First-principles data

formula	theory	result
C atom moving along O-Si⁴⁺-O around site no. 8 (Si-O-Si bridges of 129° and 153°) at the interface between Si(110) and SiO2 in structural model A under a strain of +6.0%	r²SCAN (VASP, on a learned potential's structure)	energy change in the hop -0.888 eV; migration barrier 1.52 eV
Σ5(210) GB in Cu with interstitial C at site 1	r²SCAN (CP2K, on a learned potential's structure)	specific resistance 0.6278 fΩ m²
Σ11(113) grain boundary in Rh with B at interstitial site 1 and H at interstitial site 2	PET-MAD (a learned potential)	segregation energy per defect -0.408 eV; boundary energy -0.661 J/m²; excess volume 0.678 Å
B substituting for Si in plane 5 (site 4, 4 Si neighbors) at the a-Ti0.33Si0.67/Si interface, sample 4	r²SCAN (VASP, relaxed)	segregation energy from the bulk 0.0478 eV; shift of the electron barrier 1.05 eV; volume added by the dopant -9.28 Å³
Rh Σ11(113) grain boundary with B at interstitial sites 1 and 2	PET-MAD (a learned potential)	segregation energy per defect -0.507 eV; boundary energy -0.926 J/m²; excess volume 1.06 Å
B substituting for Si in plane 3 (site 1, 4 Si neighbors) at the a-Co0.50Si0.50/Si interface, sample 3	a tunnelling model on HSE06 + SOC	log10 of the contact resistivity in Ω cm² -9.29
in-film S-on-Si substitution with 5 Ti and 3 Si neighbours at the a-Ti0.50Si0.50-on-Si contact (site 8, wide sample 9)	PET-MAD (a learned potential, unrelaxed)	segregation energy from the bulk -0.734 eV
Σ5(310) GB in W with interstitial H at site 1	LDA (SIESTA, unrelaxed, basis: double-ζ polarised)	specific resistance 0.9981 fΩ m²
pathway for BCl insertion into the H3C-Si(OH)3 bond	ωB97M-V (PySCF)	insertion barrier 80.90 kJ/mol; reaction energy -232.26 kJ/mol; singlet-triplet gap of the attacker 253.31 kJ/mol
As for Si in plane 1 (site 1, with 3 Ti and 3 Si as neighbours) at a contact of amorphous Ti0.50Si0.50 on Si, sample 11	HSE06 + SOC	segregation energy from the bulk -0.922 eV; shift of the electron barrier -0.0202 eV
S-decorated Ru (11-24) grain boundary (interstitial site 1 + tight substitutional site)	PET-MAD (a learned potential)	segregation energy per defect -0.987 eV; boundary energy 0.717 J/m²; excess volume 0.988 Å
Sb for Si in plane 1 (site 2, with 3 Ti and 3 Si as neighbours) at a contact of amorphous Ti0.50Si0.50 on Si, sample 23	r²SCAN (VASP, relaxed)	segregation energy from the bulk -1.16 eV; shift of the electron barrier -0.103 eV; volume added by the dopant 7.91 Å³
Ir Σ11(113) GB with Si substituted at its most open site	r²SCAN	segregation energy per defect -0.269 eV; boundary energy 0.246 J/m²; excess volume 1.22 Å; specific resistance 1.124 fΩ m²
oxygen on Mo(110) at +6% strain	r²SCAN (VASP)	O adsorption energy at 1/4 ML -4.22 eV; O adsorption energy from 1/4 to 1/2 ML -4.17 eV; O adsorption energy from 1/2 to 1 ML -3.59 eV; upright O vibration at 1/4 ML 442 cm⁻¹
chemisorbed O on 1 ML Ni/Fe(110)	PET-MAD (a learned potential)	O adsorption energy at 1/4 ML -3.44 eV; O adsorption energy from 1/4 to 1/2 ML -2.21 eV; O adsorption energy from 1/2 to 1 ML -0.619 eV; upright O vibration at 1/4 ML 439 cm⁻¹
a Σ3(112) grain boundary in Mo with O in hole 1 and S for its roomy atom, in a 3-fold cell	r²SCAN	segregation energy per defect -1.58 eV; boundary energy -0.702 J/m²; excess volume 0.648 Å; specific resistance 1.080 fΩ m²